Calculated properties

At the r2SCAN meta-GGA level, a substitutional carbon defect (C_Si) near the SiO2-on-SiC interface (4H polytype, (11-20) plane) (3.8 Å into the 4H-SiC from interface 1, at a site bonded to 4 C) (remark: one site in one model; the same calculation in HSE06 missed its lab check) shows a defect effective U parameter centered on charge state 0 of 3.76 eV.